First-principles data

transition-state theory on RPBE with r²SCAN+rVV10's prefactor gives a Ge adatom on Zn(0001) (remark: the same calculation in r2SCAN+rVV10 missed its lab check on barriers; only a scale, as the barrier is under 3 kT) a hop frequency per pathway in the easiest direction at 100 °C of 2.1e+11 s⁻¹, a hop frequency per pathway in the easiest direction at 250 °C of 4.4e+11 s⁻¹ and a hop frequency per pathway in the easiest direction at 400 °C of 6.6e+11 s⁻¹.